[PBEsol on HSE06 geometries] amorphous ZrO2 on amorphous Al2O3, O vacancy (charge 0; 5.7 Å into the amorphous ZrO2 from the interface; nearest its centre are Zr at 1.8 Å, Zr at 1.9 Å and Zr at 2.1 Å) in a stack (remark: atoms' shifts narrowly missed their lab check; one small model of the interface; includes a wider rearrangement of the stack): initial-state Zr 3d binding-energy shift caused by the defect (one atom 1.8 Å from the defect's centre) = -0.42 eV, initial-state Zr 3d binding-energy shift caused by the defect (one atom 1.9 Å from the defect's centre) = -0.22 eV, initial-state Zr 3d binding-energy shift caused by the defect (one atom 2.1 Å from the defect's centre) = -0.17 eV, initial-state O 1s binding-energy shift caused by the defect (one atom 2.3 Å from the defect's centre) = 0.17 eV, initial-state O 1s binding-energy shift caused by the defect (one atom 2.4 Å from the defect's centre, the lower in value of 2 sorts there) = 0.25 eV, initial-state O 1s binding-energy shift caused by the defect (one atom 2.4 Å from the defect's centre, the higher in value of 2 sorts there) = 0.45 eV